- Ru [No. 194], Ti on one Ru site paired with F displaced from the center of a second, vacant Ru site, 96-site supercell, 1.98 Å apart, on lattice sites 2.65 Å apart, sharing 2 host neighbours, F beside 2 Ru: r2SCAN meta-GGA shortest F-Ru distance 2.14 Å, displacement of F off the lattice site 0.87 Å